DFT results

compound & symmetry & case & functional & remark & substitution energy E$_{sub}$ [eV] \\
\hline
Ir1 Sn1 & P-3m1 & Sn-site Ta, sublattice concentration 1/18 & MS-B86bl & doubtful: it includes the strain energy of another functional's geometry & 0.04 \\
1T-PtTe$_{2}$ & - & Pt-site B, sublattice concentration 1/18 & MS-PBEl & doubtful: it includes the strain energy of another functional's geometry & 3.24 \\
Ga5 In2 Sb7 & P1 & Sb-site Sn (site 5 of 7), sublattice concentration 1/14 & PET-MAD-S 1.6 (machine-learned potential) & - & 0.74 \\
Na1 Rh1 Se2 & R-3m & Rh-site Ni, sublattice concentration 1/7 & HSE06 & doubtful: it includes the strain energy of another functional's geometry & 0.93 \\